{"formula": "a-Al2O3 (7.2 OH/nm²)", "case": "reaction Mo(C6H6)2 → Mo(C6H6)* + C6H6 at a full inhibitor layer of acetylacetone (enol) (bound by Hacac + OH* → C5H7O2* + H2O; 3.6 per nm²), less one molecule per cell,, 1.11 nm² supercell, gas pressure 10 Pa", "xc": "transition-state theory on HSE06-D3(BJ)//r2SCAN+rVV10", "remark": "not checked against measurements; a lower path may exist; from a constrained structure, not a true saddle; one patch of a glass that a learned potential made; the constraint may raise the top; the slab has a lower form; the true top may be higher; with estimated vibrations", "log10 of the surface reaction rate constant relative to the adsorbed state, k in s⁻¹, T = 250 °C": -11.7}
{"formula": "a-HfO2 (6.7 OH/nm²)", "case": "reaction O-H* + HfCpCl3 → O-Hf(C5H5)Cl2* + HCl (HfCpCl3 = trichloro(cyclopentadienyl)hafnium) at a full inhibitor layer of bis(dimethylamino)dimethylsilane (bound by SiMe2(NMe2)2 + H* → SiC4H12N* + C2H7N; 1.7 per nm²), 1.19 nm² supercell, gas pressure 10 Pa", "xc": "transition-state theory on ωB97M-V//r2SCAN+rVV10", "remark": "not checked against measurements; from a constrained structure, not a true saddle; one patch of a glass that a learned potential made; with estimated vibrations", "log10 of the surface reaction rate constant relative to the adsorbed state, k in s⁻¹, T = 250 °C": 12.5, "decadic logarithm of the reaction probability per incident molecule at 250 °C": -7.9}
{"formula": "a-SiO2 (4.1 OH/nm²)", "case": "reaction O-H* + Mo(cht)(CO)3 → O-Mo(CO)3(cht·H)* (Mo(cht)(CO)3 = tricarbonyl(cycloheptatriene)molybdenum) at a full inhibitor layer of bis(dimethylamino)dimethylsilane (bound by SiMe2(NMe2)2 + H* → SiC4H12N* + C2H7N; 2.1 per nm²), 1.45 nm² supercell, gas pressure 10 Pa", "xc": "transition-state theory on optB88-vdW//r2SCAN+rVV10", "remark": "not checked against measurements; one patch of a glass that a learned potential made; the slab has a lower form; with estimated vibrations", "log10 of the surface reaction rate constant relative to the adsorbed state, k in s⁻¹, T = 250 °C": -3.1}
{"formula": "bare Cu(111)", "case": "reaction [CH3S]* + Ru(EtCp)2 → EtCp* + [CH3S]Ru(EtCp)* (Ru(EtCp)2 = bis(ethylcyclopentadienyl)ruthenium) at a full inhibitor layer of methanethiol (bound by MeSH → CH3S* + ½ H2; 6.1 per nm²), 1.48 nm² cell, gas at 10 Pa", "xc": "transition-state theory on rev-vdW-DF2//r2SCAN+rVV10", "remark": "not checked against measurements; a lower path may exist; from a constrained structure, not a true saddle; with estimated vibrations", "log10 of the surface reaction rate constant relative to the adsorbed state, k in s⁻¹, T = 250 °C": -4.7}
{"formula": "amorphous Si3N4 with surface densities of 4.3 NH2 and 4.3 NH per nm²", "case": "reaction [C2H3O2]* + HfI4 → I* + [C2H3O2]HfI3 at a full inhibitor layer of acetic acid (bound by AcOH + NH2* → C2H3O2* + NH3; 4.3 per nm²), less one molecule per cell,, 1.16 nm² supercell, gas pressure 10 Pa", "xc": "transition-state theory on HSE06-D3(BJ)//r2SCAN+rVV10", "remark": "not checked against measurements; its edge-sharing tetrahedra may be unusually reactive; one patch of a glass that a learned potential made; the slab has a lower form; with estimated vibrations", "log10 of the surface reaction rate constant relative to the adsorbed state, k in s⁻¹, T = 250 °C": -14.0}
{"formula": "clean (110) surface of tungsten", "case": "reaction [C2H6N]* + HfCpCl3 → Cl* + [C2H6N]Hf(C5H5)Cl2 (HfCpCl3 = trichloro(cyclopentadienyl)hafnium) at a full inhibitor layer of bis(dimethylamino)dimethylsilane (bound by SiMe2(NMe2)2 → SiC4H12N* + C2H6N*; 1.3 per nm²), 1.48 nm² supercell, gas pressure 10 Pa", "xc": "transition-state theory on optB88-vdW//r2SCAN+rVV10", "remark": "not checked against measurements; a higher saddle may lie on the way; from a constrained structure, not a true saddle; the top may be a constrained point on the way into the layer; with estimated vibrations", "log10 of the surface reaction rate constant relative to the adsorbed state, k in s⁻¹, T = 250 °C": -6.1}
{"formula": "clean (0001) surface of ruthenium", "case": "reaction Ru(tmm)(CO)3 → Ru(tmm)(CO)3* (between the inhibitors; Ru(tmm)(CO)3 = tricarbonyl(trimethylenemethane)ruthenium) at a full inhibitor layer of trimethylamine (bound by NMe3 → C3H8N* + ½ H2; 3.2 per nm²), less one molecule per cell,, 1.57 nm² supercell, gas pressure 10 Pa", "xc": "transition-state theory on rev-vdW-DF2//r2SCAN+rVV10", "remark": "not checked against measurements; from a constrained structure, not a true saddle; the top may be a constrained point on the way into the layer; with estimated vibrations", "log10 of the surface reaction rate constant relative to the adsorbed state, k in s⁻¹, T = 250 °C": 9.5}
{"formula": "bare Mo(110)", "case": "reaction InMe3 → InMe2* + Me* (InMe3 = trimethylindium) at a full inhibitor layer of aniline (bound by aniline → C6H6N* + ½ H2; 2.6 per nm²), 1.54 nm² cell, gas at 10 Pa", "xc": "transition-state theory on optB88-vdW//r2SCAN+rVV10", "remark": "not checked against measurements; an unconfirmed saddle; its electronic state is in doubt; with estimated vibrations", "log10 of the surface reaction rate constant relative to the adsorbed state, k in s⁻¹, T = 250 °C": -7.6}